Computed values

Calculations on a Zn atom (neighbours O at 1.94, 1.98 and 2.01 Å; H at 1.70 Å; nearest metal Ga at 2.81 Å; 1.7 Å from the defect) at an O vacancy holding two H (charge 0; as two H on metals; the missing O was bonded to 2 Ga and 1 Zn; nearest metals Ga at 1.8 Å, Zn at 1.9 Å, Ga at 2.2 Å, Zn at 3.2 Å and Ga at 3.2 Å) in a-GaZnO (Ga:Zn = 1:1) with DFT-r2SCAN (remark: not checked against measurements; a learned potential made the glass; with the core hole its sign may differ) yield an initial-state chemical shift of the Zn 1s binding energy from its mean in the defect-free film of 0.33 eV and a change in the atom's initial-state Zn 1s binding energy on introducing the defect of -0.22 eV.
With HSE06-D3(BJ)//r²SCAN+rVV10, we obtain for the reaction O-H* + SiMe3(NMe2) → O-SiMe3* + HNMe2 (first ligand exchange) on α-cristobalite SiO2(101) with 2.4 OSiMe3 and 2.4 OH per nm² (1.63 nm² simulation cell) (remark: not checked against measurements) a pre-reaction adsorption energy, negative when bound of -0.52 eV, an energy of reaction between isolated reactants and isolated products of -0.87 eV, a reaction energy from separated reactants to adsorbed products, before desorption of -1.15 eV and a desorption energy of the gaseous product of 0.29 eV.
With DFT (LDA), we obtain for Ce-substituted Pca2₁ ZrO2, 6.25% of cation sites ((111) thin film, in-plane biaxial strain -3%, one Zr30Ce2O64 quasirandom supercell, homogeneous ferroelectric switching along the polar/spacer layer-exchange path) (remark: the same calculation in r2SCAN+rVV10 missed its lab check; real films switch at far lower fields) a theoretical intrinsic coercivity from the steepest slope of the polarization-reversal path, forward of 10.0 MV/cm and an intrinsic coercive field from the maximum slope of the switching path, backward of 10.0 MV/cm.
With PBE0-D3(BJ)//ωB97X-D3(BJ), we obtain for the gas-phase dissociative ionization e⁻ + ZnEtF → ZnF + C2H5⁺ + 2 e⁻ (remark: not checked against measurements) a thermodynamic threshold energy at 0 K of 11.04 eV.
With DFT-r2SCAN, we obtain for the 24 In atoms in amorphous InGaZnO4 (cooled at 270 K/ps) (defect-free, quenched sample 4) (remark: not checked against measurements; a learned potential made the glass) a SD over atoms of the In 1s chemical shift (initial state) of 0.22 eV, a minimum initial-state In 1s binding energy shift relative to the mean of -0.56 eV and an initial-state EB,max − ⟨EB⟩ for the In 1s level of these atoms of 0.50 eV.
Calculations on gaseous OsO4⁻ (doublet, anion of: osmium tetroxide) with ωB97X-D3(BJ) yield a Hirshfeld charge q(Os) of 0.68 e, a net charge on each O atom from Hirshfeld population analysis of -0.42 e, a Hirshfeld atomic spin population of osmium of 0.53 and a per-atom O Hirshfeld spin population of 0.12.
With rev-vdW-DF2, we obtain for O in place of one Co atom 1.9 Å below the ferromagnetic Co(0001) surface (O relaxes off the site) (remark: metastable, as the impurity lies over 1 eV lower away from the site) a height of O relative to the top atomic plane of the clean surface of -0.95 Å, a deviation of the oxygen atom from the regular lattice position of 1.57 Å, a closest oxygen–cobalt contact distance of 1.85 Å, a Bader charge of the oxygen atom of -1.00 e, a change in the slab's magnetic moment of -0.9 μB and a maximum displacement of the host atoms of 0.22 Å.
Calculations on the reaction O-H* + Ru(tmm)(CO)3 → O-Ru(CO)3(tmm·H)* (Ru(tmm)(CO)3 = tricarbonyl(trimethylenemethane)ruthenium) at a full inhibitor layer of aniline (bound by aniline + OH* → C6H6N* + H2O; 4.2 per nm²) on amorphous HfO2 with 6.7 OH per nm² (1.19 nm² cell, gas at 10 Pa) with transition-state theory on HSE06-D3(BJ)//r²SCAN+rVV10 (remark: not checked against measurements; from a constrained structure, not a true saddle; one patch of a glass that a learned potential made; the final products' energy is unknown; with estimated vibrations) yield a log₁₀ of the net reaction rate per surface site (s⁻¹) at 150 °C, side reactions ignored of -55.4, a log₁₀ of the net reaction rate per surface site (s⁻¹) at 250 °C, side reactions ignored of -45.2 and a log₁₀ of the net reaction rate per surface site (s⁻¹) at 350 °C, side reactions ignored of -38.2.
Calculations on an extra Ga atom in amorphous SiBCN with 8% H (charge +1, mean over cells) with DFT-r2SCAN (remark: the glass is a bond-switching model) yield a Ga Bader charge, transition-state configuration of migration of 0.79 e, a transition-state total magnetic moment for migration of 0 μ_B, a first-neighbor distance of Ga at the saddle point for migration of 2.27 Å and a strain energy of the amorphous host at the migration saddle point of 1.79 eV.
Calculations on the gas-phase dissociative ionization e⁻ + InMe3(CO) → InMe2(CO) + CH3⁺ + 2 e⁻ with r²SCAN-D4//ωB97X-D3(BJ) (remark: not checked against measurements) yield a thermodynamic threshold energy at 0 K of 12.60 eV.
With DFT-r2SCAN, we obtain for arsenic at the fluorine position in fluorite CaF2 an As–F nearest-neighbour bond length for charge +1 of 2.10 Å, an arsenic displacement from the lattice site in the +1 charge state of 1.57 Å, an As–F nearest-neighbour bond length for charge 0 of 2.18 Å, an arsenic displacement from the lattice site in the 0 charge state of 1.34 Å, an As–Ca nearest-neighbour bond length for charge -1 of 2.56 Å and an arsenic displacement from the lattice site in the -1 charge state of 0.48 Å.
With ωB97X-D3(BJ), we obtain for the association complex formed by Nb(CH3)3Cl2 and AlH3 in the gas phase before they exchange ligands to yield NbH(CH3)3Cl and AlH2Cl (multiplicity = 1) an entropy relative to the separated reactants at 298 K and 1 bar of -161.6 J/(mol K), a length of the extra niobium-aluminum bond connecting the two reaction partners of 2.82 Å, a Mayer bond order of the additional Nb–Al bond between the two reactants of 0.36, a length of the extra carbon-aluminum bond connecting the two reaction partners of 2.09 Å, a Mayer bond order of the additional C–Al bond between the two reactants of 0.57 and a total Hirshfeld charge of the reactant 1 fragment of 0.11 e.